DFT results

According to r²SCAN+rVV10, the etch step Cl2(g) → Cl (on its neighbour Si) + Cl (on the site's own Si), with the surface's Si-Si (the named bond) parted (the first reaction of Cl2 near the Si-Si dimer bond of (*Si)2(*SiH)SiH) on Si(100) 2×1 with both atoms of every dimer bearing one H (1.18 nm² cell) has a zero-point energy correction to the activation barrier, relative to the adsorbed state of -0.01 eV, a ZPVE correction to the saddle-point energy relative to isolated reactants of 0.00 eV, a ZPE correction to the adsorption energy before reaction of 0.01 eV and a zero-point energy correction to the reaction energy, from separated reactants to product of 0.06 eV.